Relaxed structures from a DFT study of interstitial O near the interface of Al2O3 on GaN(0001)

They can include metastable forms and reference structures, such as a clean host or a free molecule. Learned potentials proposed many of the starting structures, and made any amorphous part.

A periodic cell (Al104Ga150H8N150O159), relaxed in HSE06:
571
Lattice="11.037 11.47 0 -11.92 11.47 0 -0.3313 -0.3754 23.6772" pbc="T T T"
N -3.619 5.495 0.044
N 0.791 10.086 0.033
N -4.063 16.977 0.045
N 0.352 21.563 0.04
N 2.525 4.003 0.076
N -0.525 4.78 0.124
N -4.523 8.55 0.149
N -3.184 13.93 0.11
N 8.3 13.927 0.117
N 2.09 15.482 0.089
N -0.971 16.27 0.092
N 0.336 1.689 0.199
N 4.75 6.266 0.162
N 1.681 7.06 0.247
N 6.964 8.559 0.152
N -7.577 9.367 0.188
N 3.908 9.366 0.186
N -5.385 11.643 0.231
N 6.1 11.648 0.23
N -0.109 13.162 0.182
N 4.305 17.739 0.174
N -1.437 7.826 0.287
N -2.329 10.881 0.286
N 9.154 10.896 0.288
N 1.242 18.539 0.258
N -1.878 19.315 0.303
Ga -8.935 10.63 0.741
Ga 2.544 10.629 0.731
Ga -6.762 12.957 0.671
Ga 4.721 12.959 0.667
Ga -9.762 13.665 0.703
Ga 1.713 13.671 0.687
Ga -1.448 14.498 0.743
Ga -4.565 15.215 0.667
Ga 6.912 15.208 0.675
Ga -7.609 15.942 0.748
Ga -1.004 3.008 0.775
Ga 1.224 5.239 0.794
Ga -1.904 5.997 0.796
Ga -4.926 6.749 0.771
Ga 3.482 7.57 0.802
Ga 0.338 8.355 0.823
Ga -5.813 9.829 0.822
Ga 5.673 9.834 0.819
Ga -0.518 11.343 0.782
Ga -3.624 12.206 0.84
Ga 3.87 15.944 0.756
Ga 0.771 16.718 0.786
Ga -2.342 17.478 0.791
Ga -5.365 18.225 0.771
Ga 3.037 19.046 0.819
Ga -0.099 19.832 0.835
Ga -0.954 22.809 0.801
Ga -2.802 9.077 0.873
Ga 8.683 9.09 0.889
Ga 7.858 12.205 0.856
N 2.111 2.208 2.674
N -0.978 2.977 2.727
N 4.304 4.497 2.712
N 1.225 5.262 2.735
N -1.87 6.011 2.745
N -4.95 6.79 2.733
N 6.527 6.796 2.733
N 3.439 7.562 2.735
N -8.94 10.629 2.708
N 2.542 10.629 2.699
N -0.53 11.384 2.728
N 10.952 11.381 2.744
N -6.738 12.92 2.663
N 4.751 12.922 2.655
N 1.669 13.685 2.655
N -1.423 14.457 2.702
N -4.528 15.208 2.672
N 6.953 15.203 2.678
N 3.866 15.966 2.72
N 0.783 16.741 2.736
N -2.309 17.494 2.748
N 0.35 8.331 2.76
N -2.765 9.092 2.792
N 8.721 9.1 2.812
N -5.833 9.861 2.76
N 5.656 9.865 2.753
N -3.639 12.172 2.767
N 7.845 12.169 2.784
N 2.995 19.039 2.758
N -0.088 19.809 2.771
Ga 3.88 9.353 3.338
Ga -8.489 12.413 3.341
Ga 2.994 12.427 3.309
Ga -0.091 13.188 3.327
Ga -6.282 14.693 3.328
Ga 5.198 14.692 3.335
Ga 0.353 1.703 3.36
Ga 2.548 3.981 3.36
Ga -0.537 4.754 3.386
Ga -3.641 5.502 3.359
Ga 4.761 6.279 3.356
Ga 1.68 7.041 3.368
Ga -1.434 7.802 3.361
Ga -4.528 8.573 3.4
Ga 6.956 8.576 3.406
Ga -7.612 9.364 3.369
Ga 0.792 10.119 3.375
Ga -2.313 10.887 3.367
Ga 9.178 10.891 3.401
Ga -5.416 11.663 3.361
Ga 6.065 11.662 3.368
Ga -3.194 13.964 3.357
Ga 8.284 13.961 3.375
Ga 2.103 15.456 3.353
Ga -0.981 16.229 3.378
Ga -4.08 16.977 3.353
Ga 4.319 17.749 3.359
Ga 1.229 18.519 3.39
Ga -1.863 19.28 3.385
Ga 0.354 21.589 3.402
N 0.347 1.701 5.319
N 2.538 3.989 5.321
N -0.535 4.757 5.342
N -3.634 5.52 5.314
N 4.755 6.298 5.314
N 1.677 7.034 5.311
N -1.442 7.803 5.305
N -4.516 8.594 5.344
N 6.967 8.595 5.35
N 3.889 9.344 5.28
N -7.614 9.364 5.322
N 0.781 10.114 5.33
N -2.316 10.883 5.313
N 9.182 10.89 5.35
N -5.407 11.66 5.312
N 6.072 11.658 5.322
N -8.498 12.414 5.302
N 2.993 12.443 5.259
N -0.093 13.192 5.284
N -3.179 13.947 5.319
N 8.297 13.947 5.334
N -6.28 14.702 5.291
N 5.202 14.702 5.3
N 2.097 15.461 5.318
N -0.978 16.229 5.335
N -4.073 16.995 5.308
N 4.316 17.766 5.315
N 1.222 18.518 5.34
N -1.857 19.285 5.337
N 0.342 21.584 5.346
Ga 4.313 4.508 5.926
Ga -4.95 6.802 5.949
Ga 6.527 6.801 5.948
Ga -8.048 7.575 5.948
Ga 0.328 8.283 5.896
Ga 2.597 10.651 5.859
Ga -0.563 11.425 5.903
Ga -6.737 12.927 5.944
Ga -4.516 15.215 5.942
Ga 3.871 15.977 5.926
Ga -0.089 -0.076 5.991
Ga 2.104 2.209 5.974
Ga -0.969 2.97 5.979
Ga -4.074 3.744 5.955
Ga 1.227 5.267 5.992
Ga -1.873 6.026 5.963
Ga 3.428 7.578 5.952
Ga -2.737 9.097 5.962
Ga 8.746 9.098 5.971
Ga -5.846 9.878 5.954
Ga 5.634 9.872 5.964
Ga -8.934 10.637 5.971
Ga -3.639 12.16 5.952
Ga 7.843 12.157 5.965
Ga 4.744 12.928 5.953
Ga 1.662 13.677 5.962
Ga -1.413 14.447 5.97
Ga 0.782 16.737 5.983
Ga -2.312 17.502 5.959
Ga -0.097 19.797 5.982
N 0.315 8.28 7.833
N 2.601 10.665 7.768
N -0.076 -0.085 7.947
N 2.095 2.215 7.936
N -0.96 2.963 7.942
N -4.07 3.749 7.909
N 4.31 4.525 7.872
N -1.875 6.028 7.917
N -4.938 6.826 7.895
N 6.534 6.821 7.894
N -8.051 7.584 7.899
N 3.41 7.598 7.91
N -2.71 9.101 7.919
N 8.764 9.099 7.921
N -5.845 9.891 7.902
N 5.624 9.887 7.917
N -8.944 10.641 7.919
N -0.56 11.424 7.861
N -3.628 12.147 7.909
N 7.845 12.148 7.923
N -6.746 12.932 7.892
N 4.728 12.931 7.911
N 1.652 13.669 7.937
N -1.399 14.432 7.936
N -4.509 15.217 7.892
N 3.869 15.99 7.876
N -2.314 17.498 7.91
N -0.093 19.79 7.936
N 1.216 5.283 7.967
N 0.778 16.734 7.958
Ga 0.783 10.112 8.145
Ga -2.74 2.462 8.536
Ga 2.567 3.996 8.544
Ga -6.71 6.312 8.487
Ga 4.757 6.318 8.49
Ga -4.499 8.63 8.513
Ga 6.976 8.623 8.51
Ga -7.613 9.376 8.533
Ga -5.41 11.683 8.549
Ga -3.185 13.933 8.527
Ga -6.287 14.716 8.501
Ga 5.189 14.714 8.506
Ga 2.127 15.451 8.542
Ga -4.08 17.004 8.549
Ga 0.35 1.68 8.626
Ga -0.571 4.76 8.58
Ga -3.638 5.541 8.554
Ga 1.655 7.098 8.59
Ga -1.409 7.797 8.577
Ga 3.834 9.392 8.56
Ga -10.687 10.093 8.603
Ga -2.285 10.889 8.57
Ga 9.194 10.887 8.573
Ga 6.064 11.675 8.561
Ga -8.497 12.415 8.579
Ga 2.967 12.385 8.577
Ga -0.097 13.144 8.623
Ga -1.016 16.23 8.574
Ga 1.237 18.533 8.568
Ga -1.854 19.265 8.576
O 1.367 9.965 9.842
N -6.69 6.337 10.412
N 4.779 6.33 10.414
N -4.476 8.687 10.447
N 7.011 8.666 10.442
N -6.284 14.732 10.428
N 5.187 14.74 10.446
N -2.736 2.469 10.475
N 2.601 3.987 10.508
N -3.671 5.546 10.519
N -1.399 7.751 10.545
N -7.618 9.392 10.472
N 3.899 9.387 10.52
N -2.239 10.899 10.527
N 9.218 10.898 10.521
N -5.427 11.73 10.497
N 6.04 11.729 10.531
N -8.517 12.41 10.534
N -3.177 13.936 10.462
N 2.162 15.448 10.512
N -1.04 16.229 10.549
N -4.103 17.005 10.508
N -1.842 19.23 10.528
N 0.348 1.647 10.625
N -0.602 4.752 10.56
N 1.682 7.043 10.587
N -10.671 10.033 10.566
N 2.951 12.405 10.57
N -0.102 13.105 10.641
N 1.263 18.508 10.552
Ga -4.079 3.733 11.036
Ga 1.227 5.22 11.02
Ga 0.783 16.698 11.004
Ga -1 2.937 11.144
Ga 4.382 4.563 11.069
Ga -4.961 6.896 11.075
Ga 6.519 6.87 11.06
Ga -7.986 7.608 11.075
Ga 3.491 7.595 11.104
Ga -2.686 9.12 11.097
Ga -5.842 9.938 11.066
Ga 5.671 9.909 11.077
Ga 4.697 13.013 11.139
Ga -1.453 14.422 11.137
Ga -4.524 15.196 11.052
Ga 3.934 16.055 11.076
Ga -3.131 20.584 11.084
Ga 2.127 2.223 11.201
N 0.786 9.983 11.155
Ga -8.935 10.626 11.199
Ga -3.638 12.159 11.159
Ga 7.85 12.156 11.167
Ga -6.768 13 11.165
Ga 1.656 13.7 11.212
Ga -0.096 19.723 11.233
Ga -1.954 6.02 11.274
Ga 2.635 10.632 11.326
Ga -11.984 11.281 11.287
Ga -2.389 17.504 11.273
Ga 0.305 8.143 11.412
Ga -0.565 11.326 11.438
H -3.566 12.117 12.699
H 7.878 12.133 12.707
O -4.866 7.435 12.832
O 6.606 7.372 12.824
O 0.709 16.489 12.834
O 1.092 5.034 12.857
O -7.587 7.547 12.873
O 3.894 7.475 12.907
O -2.355 8.989 12.933
O 5.382 9.93 12.903
O -6.147 10.025 12.881
O -7.102 13.392 12.946
O -4.582 14.831 12.874
O 6.883 14.866 12.869
O -7.144 16.223 12.915
O 4.341 16.309 12.929
O -2.841 20.449 12.912
O 1.85 2.462 13.044
O 4.289 13.556 12.955
O -1.084 3.002 13.084
O -2.443 6.153 13.14
O -8.922 10.85 13.079
O 1.439 13.923 13.127
O -1.506 14.474 13.059
O -2.907 17.615 13.114
O -0.198 19.362 13.131
O -0.69 22.199 13.084
O 2.655 10.941 13.21
O 0.216 7.828 13.296
O -0.288 10.814 13.252
Al -3.309 7.71 13.676
Al -6.291 14.762 13.749
Al -3.756 19.147 13.658
Al 0.515 3.578 13.796
Al 5.341 8.3 13.823
Al -6.17 8.417 13.808
Al 5.235 14.905 13.76
Al 0.076 15.066 13.808
Al -2.75 2.905 13.896
Al 4.041 6.029 13.934
Al -7.321 10.922 13.949
Al -3.17 14.365 13.892
Al 3.573 17.6 13.916
Al 0.401 17.877 13.895
Al 0.845 6.343 14.012
Al 4.25 10.751 13.997
Al -0.891 9.245 14.139
Al 2.887 13.655 14.134
Al -1.347 20.685 14.057
Al -10.343 11.152 14.287
Al 1.149 11.229 14.421
Al -9.063 13.872 14.53
O 8.214 12.796 14.744
O -0.798 16.875 14.721
O -0.302 5.207 14.85
O 2.451 6.167 14.79
O -3.238 12.792 14.76
O 1.982 17.699 14.755
Al -2.153 5.745 14.922
O -4.498 8.646 14.865
O 6.987 8.585 14.861
Al -2.575 17.222 14.915
O -6.379 6.895 15.036
O 4.312 9.337 15.026
O -7.243 9.432 14.973
O -6.365 11.939 15.023
O 5.061 11.962 14.966
O 3.711 15.026 14.993
O -7.779 15.058 15.004
O 5.12 6.809 15.061
O -1.861 7.624 15.129
O -2.303 19.127 15.092
O 0.428 0.796 15.164
O -2.509 4.026 15.187
O 9.461 10.255 15.214
O -8.852 12.211 15.201
O -5.233 14.44 15.227
O 6.241 14.445 15.215
O -2.899 15.48 15.185
O 0.279 21.123 15.224
O 0.744 9.683 15.295
O -2.021 10.241 15.282
O -0.01 12.326 15.264
O 2.594 12.302 15.272
O 1.372 3.141 15.36
Al -1.76 11.973 15.417
Al 9.715 11.977 15.354
O 0.412 14.885 15.544
Al -4.875 12.64 15.607
Al 6.58 12.621 15.567
O -3.965 5.936 15.675
O -4.373 17.387 15.66
Al 8.005 9.593 15.941
Al -3.517 9.648 15.979
Al -4.979 7.332 16.123
Al 6.532 7.29 16.141
Al -4.011 4.217 16.312
Al -4.418 15.676 16.303
Al 2.429 6.471 16.536
O 7.241 11.049 16.516
Al -7.404 12.298 16.505
Al 4.036 12.322 16.519
Al -0.543 16.281 16.457
Al 1.929 17.899 16.526
Al 0.632 1.977 16.633
Al -0.177 5.059 16.649
O -4.211 11.108 16.583
Al -7.448 9.127 16.655
Al 4.085 9.124 16.716
Al 0.108 13.469 16.715
Al -7.557 15.418 16.737
Al 3.899 15.398 16.728
O -1.145 1.451 16.821
O -8.95 8.178 16.842
O 0.747 6.483 16.881
O 2.588 8.198 16.875
Al 0.985 9.097 16.928
O -1.629 12.832 16.934
O -2.153 17.226 16.94
Al 0.544 20.626 16.883
O -1.759 5.824 16.979
Al -1.876 7.606 17.043
O 0.312 17.699 16.971
Al -2.262 19.005 17.02
O -3.525 8.271 17.105
O -3.917 19.707 17.093
O -5.773 12.904 17.215
O 5.715 12.877 17.171
O -6.176 8.04 17.343
O -8.104 13.825 17.285
O 3.39 13.828 17.335
O 3.241 5.196 17.434
O 5.346 8.016 17.369
O -5.987 15.985 17.372
O 5.485 15.953 17.375
O 2.829 16.669 17.415
O -1.12 20.322 17.419
O -0.005 3.55 17.513
O -0.703 8.874 17.462
O -7.519 10.733 17.45
O 3.977 10.746 17.457
O -0.641 14.961 17.694
O -2.964 3.809 17.782
O -3.432 15.255 17.8
Al -1.916 2.443 18.021
Al 6.711 11.797 18.041
Al -4.764 11.856 18.103
O -10.421 12.866 18.119
Al -2.315 13.939 18.101
O 1.053 12.88 18.171
O -9.922 9.872 18.472
O 1.559 9.854 18.5
Al -2.42 5.347 18.715
O 8.058 12.622 18.722
Al -2.828 16.794 18.682
O -3.438 12.667 18.819
O -1.786 7.211 19.023
Al -8.609 13.792 18.977
Al 2.835 13.793 19.003
O -2.192 18.652 18.978
Al -6.423 7.673 19.062
Al 5.083 7.664 19.087
Al -1.214 9.286 19.143
Al -1.639 20.763 19.089
O -5.584 10.79 19.246
O 5.911 10.781 19.237
Al 1.075 11.447 19.235
Al -10.394 11.457 19.21
Al -6.011 16.102 19.196
Al 5.438 16.103 19.199
Al -7.4 10.646 19.348
O -0.638 10.994 19.346
O -1.078 22.486 19.284
Al 0.308 3.454 19.387
O 2.134 3.666 19.365
Al 2.938 5.306 19.385
O -6.835 6.008 19.427
O 4.655 6.002 19.439
O -7.747 8.809 19.416
O 3.753 8.807 19.415
O -2.806 10.104 19.369
O 8.688 10.1 19.354
Al 4.09 10.65 19.366
O 1.67 15.154 19.365
Al 2.478 16.785 19.372
O -0.927 2.187 19.5
O -0.768 4.951 19.451
O 1.677 6.633 19.459
Al -0.16 14.909 19.474
O 1.233 18.116 19.48
O -8.531 12.074 19.596
O 2.953 12.067 19.615
O -1.369 13.618 19.629
O -1.271 16.391 19.633
Al 1.488 19.918 19.65
O -3.951 5.192 19.71
Al 1.947 8.437 19.66
Al -2.074 11.946 19.712
Al 9.413 11.956 19.673
O -7.113 14.748 19.672
O 4.357 14.749 19.696
O -4.377 16.679 19.705
Al -0.194 6.655 19.824
Al -0.633 18.124 19.823
O -5 8.093 19.938
Al -4.382 9.684 19.869
Al 7.118 9.685 19.873
O 6.503 8.096 19.956
O 0.118 8.485 20.095
O -0.335 19.98 20.072
O -10.352 11.199 21.133
O 1.143 11.181 21.15
O 0.532 3.614 21.313
O 3.047 5.129 21.307
O -7.514 10.619 21.318
O 3.983 10.615 21.323
O 2.605 16.602 21.309
O -2.63 12.07 21.44
O 8.869 12.098 21.404
O -5.202 13.548 21.357
O 6.288 13.57 21.356
O 0.107 15.077 21.359
O 2.046 8.647 21.473
O -9.451 8.662 21.469
O -8.515 13.751 21.549
O -6.11 16.238 21.537
O 5.361 16.249 21.546
O -2.518 3.854 21.588
O -0.702 6.305 21.561
O -4.252 9.742 21.639
O 7.246 9.76 21.64
O 2.959 13.752 21.555
Al -6.681 14.413 21.562
Al 4.794 14.421 21.561
O -2.981 15.324 21.603
Al -4.316 16.603 21.645
O -1.102 17.84 21.59
Al -3.883 5.124 21.656
O -3.468 6.913 21.726
O -6.663 7.643 21.747
O 4.832 7.64 21.744
O -1.46 9.248 21.74
Al -8.76 11.924 21.673
Al 2.727 11.923 21.674
O -3.888 18.394 21.733
Al 0.475 9.585 21.763
Al -1.325 16.018 21.849
O -1.889 20.746 21.753
Al 0.027 21.068 21.763
Al 2.235 3.636 21.861
Al -0.873 4.509 21.92
Al -4.86 8.059 21.887
Al 6.639 8.068 21.895
Al -3.583 13.597 21.896
Al 7.901 13.604 21.907
Al 1.802 15.116 21.881
Al 4.484 5.891 21.977
Al -7.826 9.005 22.009
Al 3.669 9.001 22.012
Al 4.031 17.366 21.987
Al -1.859 7.513 22.138
Al -2.73 10.455 22.147
Al 8.765 10.481 22.147
Al -2.285 19.01 22.155
H -0.463 12.771 22.841
H -0.017 1.294 22.858
H 1.344 6.709 22.907
H -5.683 11.239 22.889
H 5.81 11.243 22.889
H 0.897 18.194 22.917
N -8.83 11.983 23.651
N 2.653 11.983 23.65
N -6.664 14.339 23.656
N 4.816 14.341 23.656
